GGA-PBEsol gives monoclinic Nb$_{3}$Si$_{4}$C$_{5}$Ge$_{2}$ (Cm) an average first-shell bond length around the Nb site of 2.344 angstrom.